Compound, Symmetry, observed, Functional, Result
BaTa₁₈Mo₁₆As₄, P4/mmm, -, r2SCAN+rVV10, G-modulus 75 GPa; modulus of elasticity in tension 197 GPa
CaHf₂N₂, R3̄m, -, r2SCAN, formation energy per atom -1.49 eV atom⁻¹
(011̄3) Ca₂Tl₃InN surface, P3m1, -, r2SCAN+rVV10, surface energy σ 0.59 J m-2
(0001) Cs₂Au surface, P6₃/mmc, -, r2SCAN+rVV10, surface energy σ 0.13 J m-2
potassium metatitanate, Cc, "K2TiO3 (orthorhombic, Cmcm): density 3.1 g/cm³ (298 K)", r2SCAN, density 2.69 g/cm3; formation energy ΔEcp relative to the most competing phases 53 meV/atom; cohesive energy (E_coh) 5.08 eV atom⁻¹
NaMn15Se15At, C2, -, HSE06, calculated band-gap energy 2.98 eV
RbTaNb₂O₈, Cmmm, -, r2SCAN+rVV10, magnetization M 0.00 μ_B/atom
(001) MnGa₃Nb₁₁WO₃₆ surface, P1, -, r2SCAN, surface energy σ 0.61 J m-2